1. T-phase (P42/nmc) Hf₀.₅Zr₀.₅O₂ (101) film with 6 layers of metal ions and vacuum on both sides, indexed on a 3.6 × 3.6 × 5.2 Å cell, Hf and Zr in alternate planes, bare, doped with 1 Sr for Hf and 1 O vacancy per 45 Å² cell, dopants in the middle layers: r2SCAN on r2SCAN+rVV10 geometries (remark: not checked against measurements; the doped film is only metastable) solution energy (taking up rock-salt SrO and giving off monoclinic HfO2) 1.281 eV per Sr, magnitude of the change on doping in the vacuum-level step 0.14 eV